First-principles data

We ran r2SCAN+rVV10 on a loss peak (mostly the O-H stretch of hydrogen-bonded OH bonded to two Hf) in the infrared difference spectrum (after less before, reacting groups only, field normal to the surface, 20 cm-1 line width) of the step O-H* + SiMe3(NMe2) → O-SiMe3* + HNMe2 on OH-terminated amorphous HfO$_{2}$ (6.7 OH nm⁻²) (1.2 nm² per periodic cell) (remark: not checked against measurements; one small patch, and a learned potential made the glass; the product may have lower forms) and found that its IR int. loss (normalized per cell, height-matched single line) is 7.5 km/mol.
When an ordered monolayer of the aminosilane C10H16F9NSi (O-H* + R-SiMe2(NMe2) → O-SiMe2R* + HNMe2, R = 1H,1H,2H,2H-perfluorohexyl) on OH-terminated 4H-SiC(0001), one OH per outermost Si atom (molecular coverage 3.05 nm⁻², 1 per periodic cell) is calculated with rev-vdW-DF2 (remark: on the hexagonally stacked one of this polytype's two terraces), the total number of gauche linkages in the tails is 0 per cell, the average number of bonds anchoring the adsorbate to the surface is 1 per molecule and the Si_ads–O_surf bond distance is 1.68 angstrom.
We ran PBEsol on HSE06 geometries on Pt$_{Ga}$ in β-gallium oxide (space group C2/m) (charge 0, spin 1/2, on the Ga site with 6 O at a mean 2.00 Å, about C1 symmetry, nucleus: O with 2 Ga at 1.81 to 1.89 Å and 1 Pt at 2.23 Å, 2.23 Å from the atom with the most spin) and found that its isotropic hyperfine parameter a for ¹⁷O is -113 MHz, its A$_{dip}$(¹⁷O) (A∥ = A$_{iso}$ + 2A_dip) is -26.0 MHz, its ¹⁷O C$_{Q}$ is 4.91 MHz and its Voronoi spin population of the atom is 0.173 electrons.
We ran r²SCAN on an O atom (neighbours Ga at 1.89 Å (which has 4 O), Ga at 1.93 Å (5 O), In at 2.23 Å (6 O), In at 2.51 Å (5 O); 3.37 Å from the defect) at an O vacancy holding one H (charge +1; as H on metal; the missing O was bonded to 1 In, 1 Ga and 2 Zn; nearest metals Zn at 1.9 Å, Zn at 2.0 Å, Ga at 2.1 Å, In at 2.4 Å and In at 3.3 Å) in a-In–Ga–Zn–O with cation ratio In:Ga:Zn = 2:3:1 (remark: not checked against measurements; a learned potential made the glass; without the cell's charged background, about 0.2 eV higher per unit of positive charge; with the core hole its sign may differ) and found that its initial-state O 1s binding energy relative to the average for oxygen in the defect-free film is 0.54 eV and its O 1s BE shift (initial state only, same atom, defective minus pristine) is -0.28 eV.
We ran r²SCAN on interstitial Ar diffusion in tantalum nitride (space group P$\bar{6}$2m) (Ar kicks out N and takes its lattice site en route) (remark: not checked against measurements; the small cell strains the interstitial, raising its energy; the small cell strains the saddle, raising its energy; a lower path may have been missed) and found that its classical migration barrier in the [001] direction (no zero-point correction) is 3.33 eV and its ZPE-corrected diffusion barrier along [001] is 3.29 eV.
We ran r²SCAN on the O_i–O_i defect pair in molybdenum (space group Im$\bar{3}$m) (108-site cell, pair separation 2.30 Å, 2 common host neighbours, 4 Mo neighbours for each O) and found that its change in relaxation volume upon pair formation is 0.7 Å³, its maximum host-atom displacement is 0.31 angstrom, its QTAIM atomic charge q(O) is -1.22 e and its closest O-Mo contact is 1.95 angstrom.
We ran PBEsol on r2SCAN+rVV10 geometries on the short-circuited W(110)/Pca2_1-ZrO$_{2}$(001)/W(110) heterostructure (8 cation planes thick, bcc W strained to fit the film, abrupt single-domain model, polarization counted from cubic fluorite, with 1/2 H added for each outermost cation at its top interface, polarized away from the top interface) (remark: not checked against measurements) and found that its top-interface n-type SBH change from its stoichiometric value is -0.02 eV.
When grain-boundary diffusion of interstitial F along the Σ5 (210)[001] STGB of CsCl-type NiAl is calculated with PBEsol (remark: not checked against measurements), the point-defect segregation energy from bulk NiAl (negative if exothermic) is -2.04 eV.
When the reaction Ga(C2H5)3(g) → Ga(C2H5)2* + C2H5* (dissociative adsorption) at two atoms of one trimer (bare As and bare As) on (111)B-oriented InAs with a clean 2×2 surface (in-plane supercell area 1.92 nm²) is calculated with RPBE//r2SCAN+rVV10 (remark: r2SCAN+rVV10 missed its lab check on barriers), the activation energy with respect to the adsorbed reactant is 1.06 eV, the TS energy vs. separated reactants is 1.44 eV and the overall energy barrier (largest rise from any state to a later one) is 1.44 eV.
When a single Rh adatom on monolayer 1T-PtSe2 is calculated with HSE06//r2SCAN+rVV10 (remark: the same calculation in r2SCAN+rVV10 missed its lab check on barriers), the lowest-barrier direction's hop activation energy is 0.397 eV.
When the transformation of surface-bound Hf(NH$_{3}$)F$_{2}$ into surface-bound Hf(NH$_{2}$)(HF)F on the hafnium/nitrogen-terminated (100) face of HfN is calculated with RPBE//rev-vdW-DF2 (remark: this method puts whole depositions too far uphill), the energy change of the surface reaction, each species adsorbed on its own is 1.51 eV.
We ran rev-vdW-DF2 on the reaction SiBr2CH3* → CH3* + SiBr2* on Si-terminated HfSi(210) (axes b < c < a) (remark: this method missed its lab check) and found that its activation barrier relative to the adsorbed reactant is 1.40 eV.
When a Ga atom (with a share of the trapped electrons; neighbours O at 1.87, 1.91 and 1.93 Å; nearest metal Zn at 2.51 Å; 1.66 Å from the defect) at an O vacancy (charge 0; the missing O was bonded to 1 Ga and 3 Zn; nearest metals Zn at 1.4 Å, Ga at 1.7 Å, Zn at 1.9 Å, Zn at 2.4 Å and Zn at 3.4 Å) in amorphous Ga-Zn-O with Ga:Zn = 1:2 is calculated with r2SCAN ΔSCF (remark: not checked against measurements; a learned potential made the glass), the Ga 2p core-level shift (CLS) from the mean Ga binding energy in the pristine film is -0.55 eV.
When N$_{i}$ in monoclinic zirconia (space group P2$_{1}$/c) (μ$_{tot}$(q = 0) = 1 μB, μ$_{tot}$(q = -1) = 0 μB, q = 0 in a metastable atomic configuration) is calculated with HSE06 (remark: one charge is never the lowest (negative U); the host also self-traps holes; such values missed their lab check), the PL FWHM (0 K, hole capture, initial charge -1) is 0.57 eV.
We ran spin-polarized r2SCAN+rVV10 on geometries relaxed without spin on a shorted metal-ferroelectric-metal structure of Pca2_1 Hf$_{0.5}$Zr$_{0.5}$O$_{2}$(001) with O-terminated IrO$_{2}$(100) as top and bottom electrodes (8 cation planes thick, ordered alloy, rutile IrO2 strained to fit the film, abrupt single-domain model, polarization counted from cubic fluorite, with 1/2 N added for each outermost cation at its top interface, polarized away from the top interface) (remark: not checked against measurements; an electrode reconstructed; the reference film became distorted at an interface; includes any change in the interface's reconstruction) and found that its energy of the N-enriched interface relative to the stoichiometric one (N$_{2}$ reservoir at 0 K, no corrections) is 2.02 eV per N added.
When Sc on Al's site next to Zr on Al's site in wurtzite AlN (space group P63mc) (charge -1, spin 1, about Cs symmetry) is calculated with DD-PBE0 on HSE06 geometries, the total net spin on aluminum atoms is 0.29 electrons, the total net spin on nitrogen atoms is 0.42 electrons, the total net spin on scandium atoms is 0.45 electrons and the total net spin on zirconium atoms is 0.84 electrons.
When an In atom (neighbours O at 2.05, 2.11, 2.16, 2.16 and 2.36 Å; nearest metal Ga at 3.03 Å) in amorphous phase of InGaZnO$_{4}$ (3 K/ps quench) (defect-free quenched configuration #6) is calculated with r²SCAN (remark: not checked against measurements; a learned potential made the glass), the initial-state In 1s binding energy relative to the average for indium in the defect-free film is 0.34 eV.
When the reaction N(surface) + 3 HBr(g) → 3 Br(surface) + NH3(g) on reconstructed clean β-Si$_{3}$N$_{4}$(0001) surface after replacement of 4.0 N atoms per nm² with 3 Br each (1.50 nm² slab cell) is calculated with r2SCAN+rVV10 (remark: not checked against measurements; a rebuilt layer, which a real surface needn't reach; its edge-sharing tetrahedra may be unusually reactive), the integral reaction energy at this coverage, averaged from zero coverage is -3.23 eV and the mean differential reaction energy over the coverage step from 2.7 per nm² to this coverage is 0.38 eV.
When an extra Co atom in amorphous GeSe (Fermi level at mid-gap) is calculated with r2SCAN+rVV10 on r2SCAN geometries (remark: not checked against measurements; a learned potential made the glass; an electronic state is unsure), the most stable charge state is 0.00 e.
When oxygen occupying an arsenic lattice site near the interface of Al$_{2}$O$_{3}$ on As-terminated In$_{0.5}$Ga$_{0.5}$As(001) (9.4 Å into the In0.5Ga0.5As from interface 2, the lower As-terminated (001) face of In0.5Ga0.5As against Al2O3, at a site bonded to 2 Ga + 2 In, Fermi level at the VBM of In0.5Ga0.5As, against O2 molecules and grey As) is calculated with r²SCAN (remark: one site in one model; not checked against measurements), the defect formation energy in charge state +1 is -1.07 eV, the defect formation energy in charge state 0 is -0.49 eV and the defect formation energy in charge state -1 is -0.14 eV.
When the reaction HBr(g) → Br(surface) + 1/2 H2(g) on clean Rh(100) surface after uptake of 3.5 Br atoms/nm² (1.15 nm² slab cell) is calculated with rev-vdW-DF2//r2SCAN+rVV10 (remark: r2SCAN+rVV10 missed its lab check), the integral reaction energy at this coverage, averaged from zero coverage is -1.97 eV.
We ran r2SCAN+rVV10 on polar orthorhombic ZrO$_{2}$ (space group Pca2_1) with 3.12% of the cations replaced by Y and 1.56% of the anions replaced by H (unstressed, one Zr$_{31}$YO$_{63}$H SQS, uniform polarization inversion, SA-type oxygen displacement across the cation planes, Pbcm structure on the path) and found that its transition-state volume per cation is 33.19 Å³ and its theoretical band gap E$_{g}$ (at the transition state) is 4.51 eV.
When the splitting of adsorbed H$_{2}$ into 2 adsorbed hydrogen atoms on the ruthenium (0001) surface carrying 5.9 C$_{2}$H$_{5}$ species per square nanometer (slab cell with a surface area of 1.02 nm²) is calculated with RPBE//rev-vdW-DF2 (remark: no saddle, as the path falls straight to the products), the proposed-path peak energy vs. separately adsorbed products is 1.12 eV.
When the short-circuited Ru(0001)/Pca2_1-Hf$_{0.5}$Zr$_{0.5}$O$_{2}$(111)/Ru(0001) heterostructure (6 cation planes thick, ordered alloy, hcp Ru strained to fit the film, abrupt single-domain model, polarization counted from cubic fluorite, with Mo in place of all the outermost cations and 1 O added for each outermost cation at its top interface, at the bottom electrode) is calculated with TASK on r2SCAN+rVV10 geometries (remark: the same calculation in r2SCAN+rVV10 missed its lab check; rough, as the potential in the film isn't linear; includes any change in the interface's bonding), the change in electron Schottky barrier height on polarization reversal (P away from minus toward the electrode) is -0.11 eV.
When a Zn atom (neighbours O at 1.93, 1.94 and 1.96 Å; H at 1.68 Å; nearest metal Zn at 2.70 Å; 1.68 Å from the defect) at interstitial H (charge -1; as H on metal; nearest metals Zn at 1.7 Å, In at 1.9 Å, Zn at 2.2 Å, In at 2.5 Å and Zn at 2.9 Å) in amorphous In-Zn-O with In:Zn = 1:3 is calculated with r²SCAN (remark: such values missed their lab check; a learned potential made the glass; usually not the lowest form at this charge; the sign means little, as η is near 1), the ⁶⁷Zn quadrupole coupling C_Q (eQV_zz/h) is 18.9 MHz and the asymmetry η$_{Q}$ of the quadrupole coupling tensor is 0.91.
When the band of the O-H stretch of weakly hydrogen-bonded OH bonded to Si (the lower in wavenumber of 2 such; 3 modes per cell) at the reacting site before the step O-SiMe3* + BCl3 → O-BCl2* + SiMe3Cl (earlier: SiMe3(NMe2) binds at O-H and loses NMe2 as HNMe2) on α-cristobalite SiO$_{2}$(101) surface with 4.9 single silanol groups per nm² (1.6 nm² per periodic cell) is calculated with r2SCAN+rVV10 (remark: such values missed their lab check in r2SCAN+rVV10; rough for a hydrogen-bonded group), the fundamental frequency in the Morse oscillator model is 3495 1/cm.
When the gas-phase adduct of ScCl$_{3}$ with CH$_{3}$SH preceding protonolysis to Sc(CH$_{3}$S)Cl$_{2}$ and HCl (singlet spin state) is calculated with PBE0-D3(BJ)//ωB97X-D3(BJ) (remark: not checked against measurements), the ΔH(298 K) relative to separated reactants is -113.3 kJ/mol.
When an O vacancy with added NH near the interface of HfO2 on Si(001) (0.3 Å into the amorphous HfO2 from interface 1, the upper (001) face of Si against HfO2) is calculated with r²SCAN (remark: one site in one model; the passivant doesn't stay bonded at the defect; its depth differs with its charge; this method missed its lab check), the O–H bond length in charge state +2 is 0.967 angstrom, the harmonic O-H stretch wavenumber, charge state +2 is 3678 1/cm, the anharmonic oxygen-hydrogen stretching wavenumber, charge +2 is 3470 1/cm, the harmonic ν(O-D) at q = +2 is 2678 1/cm and the anharmonic O-D LVM wavenumber, q = +2 is 2568 1/cm.
We ran HSE06 on r2SCAN geometries on an O atom (bonded to 4 In; 3.23 Å from the defect) at an O vacancy (charge +2; the missing O was bonded to 3 In and 1 Ga; nearest metals Ga at 2.0 Å, In at 2.3 Å, In at 2.4 Å, In at 2.9 Å and In at 3.5 Å) in a-In–Ga–Zn–O with cation ratio In:Ga:Zn = 10:1:1 (remark: such values missed their lab check; a learned potential made the glass; includes a lasting rearrangement of the glass) and found that its nuclear quadrupole coupling constant C_Q of ¹⁷O is 2.63 MHz.
When Si2Cl6 adsorbed on Si-terminated C54-TiSi2(111) precovered with 1.7 C6H6 per nm² (1.82 nm² cell) is calculated with RPBE//rev-vdW-DF2 (remark: the same calculation in rev-vdW-DF2 missed its lab check on clean surfaces), the E$_{ad}$ (negative = bound) is 0.46 eV.
When interstitial F in the subsurface of Si-terminated tetragonal MoSi$_{2}$(112) (weakest-bound F at 9.7 atoms/nm² (8/cell), most stable subsurface site at depth ≤ 2.15 Å, others still adsorbed) is calculated with rev-vdW-DF2 (remark: this method missed its lab check on pure metals), the ΔE relative to on-surface F is 5.07 eV.
We ran RPBE on r2SCAN geometries on an added Au atom in a-Ta$_{36}$Si$_{14}$N$_{50}$ (atom relaxed after insertion at the largest voids, unweighted mean over sites) (remark: not checked against measurements; a learned potential made the glass; the glass settled further at some sites; an estimate, as the glass settled further at some sites) and found that its solution energy referenced to bulk Au is 1.61 eV.